Task: estimate the transition-state theory on ωB97M-V//r²SCAN+rVV10 result for the reaction O-H* + BuCCH → O-(BuCCH·H)* (BuCCH = 1-hexyne) on methylated amorphous SiO$_2$ with 2.8 Si-CH$_3$/nm² and 1.4 OH/nm² (model of SiOCH) (1.45 nm² supercell, gas pressure 10 Pa) (remark: r2SCAN+rVV10 missed its lab check on sticking probabilities; one patch of a glass that a learned potential made; the slab may have a lower form).
Answer: Arrhenius activation energy of the reaction from the adsorbed state (250 °C) 2.16 eV, log10 of the rate constant of the reaction from the adsorbed state in s⁻¹ (250 °C) -8.8, log10 of the reverse rate constant in s⁻¹ (250 °C) -15.7 and log10 of the reaction probability per collision (250 °C) -19.1